Calculated properties

Sc2InC [R-3m] was studied in SevenNet-0 (machine-learned potential), where its lowest optical phonon at the zone centre (negative if imaginary) equals 66.73 cm⁻¹. Within vdW-DF2, HfTiNi₃W [R3m] (remark: doubtful: it includes the strain energy of another functional's geometry) is found to have an energy of mixing from HfTiNi4 and HfTiW4 in the F-43m structure of 87.26 meV/atom.